## SnSi5 (tin silicide) (space group P2/c, monoclinic), at the lattice parameters of GeSi5
HSE results
calculated smallest valence-to-conduction band gap at the same k-point: 0.635 eV

## Cs2PdHgBr6 (cesium palladium mercury bromide) (space group I4/mmm, tetragonal), under uniaxial strain of -2% in the [100] direction
GW (G0W0 from PBEsol) results
calculated smallest valence-to-conduction band gap at the same k-point: 2.223 eV